{"formula": "amorphous multicomponent oxide with In, Ga and Zn cations in a mole ratio of 3:1:2", "case": "O atom (bonded to 3 In and 1 Zn at 1.91 to 2.24 Å), defect-free, melt-quenched sample 4", "xc": "LAK on r2SCAN geometries", "remark": "such values missed their lab check; a learned potential made the glass", "quadrupole coupling C_Q of ¹⁷O [MHz]": 2.29}
{"formula": "low-density a-InGaZnO4 model with ρ = 5.24 g·cm⁻³", "case": "O atom (bonded to 2 Ga and 1 Zn at 1.84 to 1.93 Å), defect-free, melt-quenched sample 5", "xc": "r²SCAN", "remark": "such values missed their lab check; a learned potential made the glass", "quadrupole coupling C_Q of ¹⁷O [MHz]": 5.51, "field-gradient asymmetry η": 0.66}
{"formula": "amorphous multicomponent oxide with In, Ga and Zn cations in a mole ratio of 1:1:4", "case": "O atom (bonded to 4 Zn; 3.59 Å from the defect) at an O vacancy (charge 0; the missing O was bonded to 4 Zn; nearest metals Zn at 1.7 Å, Zn at 1.9 Å, Zn at 1.9 Å, Zn at 3.0 Å and In at 3.4 Å)", "xc": "HSE06 on r2SCAN geometries", "remark": "such values missed their lab check; a learned potential made the glass; the sign means little, as η is near 1", "quadrupole coupling C_Q of ¹⁷O [MHz]": -1.29}
{"formula": "amorphous multicomponent oxide with In, Ga and Zn cations in a mole ratio of 2:2:1", "case": "O atom (bonded to 2 In, 1 Ga and 1 Zn at 1.91 to 2.30 Å), defect-free, melt-quenched sample 2", "xc": "LAK on r2SCAN geometries", "remark": "such values missed their lab check; a learned potential made the glass", "quadrupole coupling C_Q of ¹⁷O [MHz]": -4.26}
{"formula": "amorphous In-Ga-Zn oxide (In:Ga:Zn = 10:1:1)", "case": "O atom (bonded to 3 In at 2.01 to 2.10 Å), defect-free, quenched sample 2", "xc": "LAK on r2SCAN geometries", "remark": "such values missed their lab check; a learned potential made the glass", "quadrupole coupling C_Q of ¹⁷O [MHz]": 4.76}
{"formula": "In-Zn-O in the amorphous phase (In:Zn at. ratio 2:1)", "case": "O atom (bonded to 2 In and 2 Zn at 1.95 to 2.21 Å), defect-free, melt-quenched sample 1", "xc": "r²SCAN", "remark": "such values missed their lab check; a learned potential made the glass; the sign means little, as η is near 1", "quadrupole coupling C_Q of ¹⁷O [MHz]": 1.34, "field-gradient asymmetry η": 0.95}
{"formula": "In-Ga-O in the amorphous phase (In:Ga at. ratio 1:1)", "case": "O atom (bonded to 1 In and 2 Ga; 2.76 Å from the defect) at interstitial H (charge -1; as H on metal; nearest metals Ga at 1.5 Å, In at 1.9 Å, In at 3.1 Å, Ga at 3.2 Å and Ga at 3.2 Å)", "xc": "LAK on r2SCAN geometries", "remark": "such values missed their lab check; a learned potential made the glass; usually not the lowest form at this charge", "quadrupole coupling C_Q of ¹⁷O [MHz]": 4.44}